First-principles data

Calculations on the (010) surface plane of Rh2B (rhodium boride) (Pnma, no. 62) (7.5-Å-thick slab) with DFT-PBEsol yield a surface energy γ of 2.35 J m-2.
With r2SCAN+SOC, we obtain for the (001) surface plane of Ag8Al intermetallic (I4/mmm, no. 139) (6.1-Å-thick slab) a work function φ of 4.32 eV.
With mBEEF, we obtain for a (001)-oriented slab of Ba4InO (barium indium oxide) (≈9-Å-thick layer with the outermost Ba substituted by Sr, indices in the ordered crystal's lattice basis) a near-Fermi-level density of states (DOS, window half-width ≈ 0.2 eV) of 0.905 states/eV per atom.
With DFT (LDA), we obtain for the (001) surface of VGa2Al8 (P-1) (6.9 Å film) (remark: doubtful: it includes the strain energy of another functional's geometry) a surface energy γ of 1.08 J m-2.
Calculations on Rh4Cu intermetallic (I4/m, no. 87) with r2SCAN+SOC yield a ΔEf of 0.03 eV per atom.
Calculations on ZrNiPt7 (Fmm2) with PBEsol+DMFT yield a computed bandgap of 0.00 eV.
Calculations on the (10-10) surface plane of BaRh2Zn intermetallic (R-3m, no. 166) (7.7-Å-thick slab) with DFT-r2SCAN yield a near-Fermi-level density of states (DOS, window half-width ≈ 0.2 eV) of 0.837 states/eV per atom.
With DFT-PBEsol, we obtain for the (11-20) surface of AgIn3 (P-6m2) (4.8 Å film) a surface energy γ of 0.57 J m-2.